ωB97M-V/SMD//B3LYP-D4 with no outer waters predicts that aqueous [Co(C2O4)(OH)(H2O)3] (octahedral, singlet, ligand bound by 2 carboxyl O; ligand, in any protonation state: oxalate) has an IAO charge on Co of 1.46 e, an intrinsic atomic orbital charge on the oxalate ligand of -1.39 e, an IAO charge per coordinated H2O (avg.) of 0.17 e, an IAO fragment charge of the hydroxido ligand of -0.56 e and a most positive IAO partial charge among the hydrogen atoms of 0.445 e. r2SCAN+rVV10//rev-vdW-DF2 gives the reaction Ti(CH3)2Cp2(g) + 2 SiHCl3(g) + 6 H2(g) → TiSi2(s) + 6 C2H4(g) + 6 HCl(g) (remark: this method missed its lab check, putting depositions too far uphill) a ΔE_rxn (electronic) of 5.99 eV, a Gibbs free energy change at 200 °C for gaseous reactants and products each at 1 bar of 3.64 eV, a Gibbs free energy change at 300 °C for gaseous reactants and products each at 1 bar of 3.07 eV and a Gibbs free energy change at 400 °C for gaseous reactants and products each at 1 bar of 2.51 eV. hybrid DFT (HSE06) predicts that Au on a lattice site complexed with a F interstitial defect (Au_Si–F_i) in diamond cubic silicon (ground-state structure at each charge state q) (remark: the spin is unsure; it may have changed its form) has a defect level (+1/0) above Ev with -2% biaxial strain in the (001) plane, in the energetically preferred orientation of 0.362 eV and a defect level (+1/0) above Ev with +2% biaxial strain in the (001) plane, in the energetically preferred orientation of 0.243 eV. r2SCAN+rVV10 on rev-vdW-DF2 geometries predicts that an ordered monolayer of the phosphonic acid C8H19O3P (R-PO(OH)2 → RPO3* + H2, R = octyl) on Pt(111) (clean surface) (coverage 5 molecules nm⁻², 1 per surface cell) (remark: this kind of calculation missed its lab check; such changes were mostly too negative) has a work function difference (coated minus uncoated) of -1.64 eV. optB88-vdW//rev-vdW-DF2 predicts that the reaction Ir(cod)(Cp)* → Ir(cyclo[CCH2CH2CHCHCH2CH2CH])(Cp)* + H* on Ir(211) precovered with 7.7 NH per nm² (1.82 nm² cell, cod: 1,5-cyclooctadiene) (remark: the same calculation in rev-vdW-DF2 missed its lab check on clean surfaces' barriers; the clean surface was searched harder than the layer; it binds differently on the clean surface) has a transition-state destabilization relative to the clean surface, both energies referenced to the gas (positive = less stable) of 2.70 eV. HSE06 on r2SCAN geometries predicts that a Zn atom (bonded to 4 O; 3.19 Å from the defect) at interstitial H (charge -1; as a hydroxyl; nearest metals Ga at 2.5 Å, Ga at 2.5 Å, Ga at 2.6 Å, Ga at 3.0 Å and Ga at 3.1 Å) in a-GaZnO (Ga:Zn = 2:1) (remark: such values missed their lab check; a learned potential made the glass; metals trap two of the electrons; includes a lasting rearrangement of the glass) has a C_Q (e²qQ/h) of ⁶⁷Zn of 16.3 MHz. harmonic transition-state theory on rev-vdW-DF2 predicts that the reaction Hf(CH3O)(MeCp)2(CH3)* → Hf(CH3O)(MeCp)2(CH2)* + H* on Hf/N-terminated HfN(100) (remark: this method missed its lab check on barriers) has a log10 kf(200 °C) in s⁻¹ of 2.5, a log10 kf(300 °C) in s⁻¹ of 4.3, a log10 kf(400 °C) in s⁻¹ of 5.6, a log10 of the site-normalized backward rate constant in s⁻¹ at unit coverages, 300 °C of 5.8 and a log10 of the fraction of gas-phase collisions with the surface that lead to reaction at 300 °C of 0.0. RPBE on r2SCAN geometries gives a substitutional Cu impurity at the Si site (Cu_Si) in ruthenium monosilicide (Pm-3m, cubic) (remark: not checked against measurements; may not be converged with the cell's size) a solution energy of Cu relative to bulk Cu and bulk Si of 0.76 eV. HSE06 on r2SCAN geometries gives an O atom (bonded to 1 In, 2 Ga and 1 Zn at 1.86 to 2.33 Å) in In-Ga-Zn oxide (amorphous, 1:1:2 metal atomic ratio) (pristine structure from quench run 7) (remark: such values missed their lab check; a learned potential made the glass) an electric quadrupole coupling constant C_Q of the O-17 nucleus of 3.21 MHz. DFT (r2SCAN) predicts that La_Ta in a-TaN (site-averaged) (remark: not checked against measurements; a learned potential made the glass; some hops don't start from their lowest state; some hops differ from the host atom's; only 2 sites gave a value; sites were chosen for an easy hop of the host's atom) has a binding energy with an adjacent tantalum vacancy, positive when binding is favorable of 1.79 eV. ωB97M-V//ωB97X-D3(BJ) predicts that gaseous Ru(NH2)(hfac)(CO) (name: amido(carbonyl)(hexafluoroacetylacetonato)ruthenium) (remark: not checked against measurements; a ground state's spin is unsure) has an adiabatic ionization potential of 8.04 eV. DFT (r2SCAN) predicts that Cl at a vacancy trap on the V sublattice of vanadium aluminum carbide (P63/mmc, hexagonal) (Cl coordinated by 3 V, one Al displaced from its lattice site onto the V sublattice) has a net Bader charge of chlorine of -0.92 e and a volume of the Cl atom's Bader basin of 17.8 Å³. HSE06 ΔSCF gives a Si atom (bonded to 3 O at 1.61 to 1.65 Å and 1 Si at 2.38 Å; 1.3 Å from the defect's centre; 1.7 Å into the amorphous SiO2 from the SiO2/HfO2 interface nearest the channel's upper face) at an O vacancy (charge 0; 1.6 Å into the amorphous SiO2 from the SiO2/HfO2 interface nearest the channel's upper face) in a stack of HfO2/SiO2/(001) Si heterostructure (remark: atoms' shifts narrowly missed their lab check; one small model of the interface; the frozen core made Si's shifts 12% too large in test molecules; includes this model's interface dipole) a Si 2p binding energy shift with respect to the average in the interior of defect-free silicon of 3.00 eV. hybrid DFT (HSE06) predicts that a substitutional Au impurity at the Sn site (Au_Sn) in tetragonal rutile tin dioxide (charge 0, spin 1/2, about C2h symmetry, nucleus: O with 1 Au at 2.02 Å and 2 Sn at 2.09 Å, 2.02 Å from the atom with the most spin, mean of 2 alike) has a PAW-sphere p spin population of the atom of 0.018 electrons. DFT (r2SCAN) gives a substitutional Fe impurity at the Ge site (Fe_Ge) in rutile germania (ground-state structure at each charge state q) (remark: not checked against measurements) a V_rel (q = 0) of -1.5 Å³. r2SCAN+rVV10 gives one Zr atom on free-standing monolayer 1H-MoS2 with Re in place of one Mo (where it lands, in a periodic sheet of 81 atoms) an energy of the highest occupied state referenced to the atom-side vacuum level of -4.44 eV and a lowest unoccupied level relative to vacuum on the atom side of -4.02 eV. DFT (r2SCAN) predicts that an O atom (bonded to 3 Ga; 2.47 Å from the defect) at an O vacancy holding two H (charge +2; as one H on metal and a hydroxyl; the missing O was bonded to 3 Ga; nearest metals Ga at 1.9 Å, Ga at 2.3 Å, Ga at 2.5 Å, Ga at 2.7 Å and Ga at 2.9 Å) in amorphous Ga2O3 (a-Ga2O3) (remark: such values missed their lab check; a learned potential made the glass) has an electric quadrupole coupling constant C_Q of the O-17 nucleus of 4.89 MHz and a quadrupole asymmetry parameter η of 0.50. r2SCAN-D4//ωB97X-D3(BJ) gives SiHClI2 + HCl → SiCl2I2 + H2 (gas-phase protonolysis) a H(products) − H(reactants) at 298 K of -78.5 kJ mol⁻¹. r2SCAN+rVV10 on rev-vdW-DF2 geometries gives an ordered monolayer of the alcohol C12H26O (R-OH → RO* + ½ H2, R = dodecyl) on Co(0001) (clean surface) (coverage 3.81 molecules nm⁻², 1 per surface cell) (remark: this kind of calculation missed its lab check; such changes were mostly too negative) a work function difference (coated minus uncoated) of -1.91 eV. DFT (r2SCAN) gives an added oxygen atom in amorphous W64B20N16 (in one cell, at the most stable site, with nearby atoms W 2.17, W 2.19, W 2.19, W 2.21, N 2.46 Å away, without zero-point energy) (remark: not checked against measurements; a learned potential made the glass) an energy of solution per solute atom at the most favorable site with respect to gas-phase triplet O2 of -3.01 eV. optB86b-vdW predicts that a bilayer of MoSiGeN4 (N-Si-N-Mo-N-Ge-N from the bottom) on MoSiGeN4 (N-Ge-N-Mo-N-Si-N from the bottom) in AbBcBbA BaAcAaB stacking (registry given bottom first, anions in caps) (remark: not checked against measurements) has a computed energy gap of 1.32 eV. DFT (r2SCAN) predicts that Ti substituting for Al at the Σ11 (113)[1-10] symmetric tilt grain boundary in L12 Al3Sc (0.9 solute atoms per nm²) has a d_min(Ti-Al) of 2.91 Å, a d_min(Ti-Sc) of 2.93 Å, a Ti solute Bader net charge of 0.60 e and an additional expansion perpendicular to the boundary plane vs. the clean boundary of 0.03 Å. DFT (r2SCAN) predicts that an O atom (bonded to 1 Ga and 3 Zn; 2.80 Å from the defect) at an O vacancy (charge 0; the missing O was bonded to 1 Ga and 2 Zn; nearest metals Zn at 1.6 Å, Zn at 1.6 Å, Ga at 2.4 Å, Zn at 2.7 Å and Zn at 2.8 Å) in a-GaZnO (Ga:Zn = 1:5) (remark: such values missed their lab check; a learned potential made the glass) has an electric quadrupole coupling constant C_Q of the O-17 nucleus of -2.82 MHz and a quadrupole asymmetry parameter η of 0.57. RPBE//r2SCAN+rVV10 gives the ligand transfer F* + HCOOH → HCOO* + HF, which hands HCOO to a top Al atom (originally bonded to 4 F and 2 O) on non-crystalline AlOF (1.39 nm² supercell) (remark: r2SCAN+rVV10 missed its lab check on barriers; a higher saddle may lie on the way; one site of one small amorphous model; the barrier may be largely the molecule's release from another site; the starting site has a lower form) an ETS − E_separated reactants of 1.36 eV and a reverse barrier from an intermediate of 0.21 eV.